Simulation summary

- HfRu (Fd-3m): r²SCAN bulk modulus 183 GPa